Computed values

| Formula | Space group | Functional | Result |
|---|---|---|---|
| LiAu7O4 | No. 12 | MACE-MPA-0 (machine-learned potential) | shear modulus (Hill average) 7.34 GPa; Young's modulus (Hill average) 21.27 GPa |
| Pt2PdRuGe2Si2 | No. 6 | MACE-MPA-0 (machine-learned potential) | shear modulus (Hill average) 63.67 GPa; Young's modulus (Hill average) 169.4 GPa |
| Hf4PtSi3 | No. 6 | MACE-MPA-0 (machine-learned potential) | shear modulus (Hill average) 77.58 GPa; Young's modulus (Hill average) 199.3 GPa |
| GaBP2 | No. 115 | PET-OMAD-S (machine-learned potential) | shear modulus (Hill average) 70.77 GPa; Young's modulus (Hill average) 176.1 GPa; elastic constant C11 217.8 GPa; elastic constant C12 46.89 GPa; elastic constant C13 74.35 GPa; elastic constant C33 206.1 GPa |
| TiSiC2 | No. 186 | GGA-PBE | shear modulus (Hill average) 75.77 GPa; Young's modulus (Hill average) 199.2 GPa; elastic constant C11 331.3 GPa; elastic constant C12 108.5 GPa; elastic constant C13 93.68 GPa |
| ordered Mg3P1.5As0.5 | No. 166 | PET-OMAD-S (machine-learned potential) | shear modulus (Hill average) 40.02 GPa; Young's modulus (Hill average) 97.38 GPa; elastic constant C11 112.6 GPa; elastic constant C12 30.32 GPa; elastic constant C13 32.53 GPa; elastic constant C33 100.0 GPa |
| Mg4Zr2SiGeN8 | No. 1 | SevenNet-l3i5 (machine-learned potential) | shear modulus (Hill average) 55.65 GPa; Young's modulus (Hill average) 147.3 GPa; Poisson's ratio (Hill average) 0.324; longitudinal speed of sound in a polycrystal 7.408 km/s; transverse speed of sound in a polycrystal 3.782 km/s; elastic Debye temperature 534.7 K |
| W3Co3Ge2Si | No. 174 | MACE-MPA-0 (machine-learned potential) | shear modulus (Hill average) 89.46 GPa; Young's modulus (Hill average) 237.6 GPa; elastic constant C11 339.1 GPa; elastic constant C12 166.9 GPa; elastic constant C13 195.4 GPa; elastic constant C33 283.0 GPa |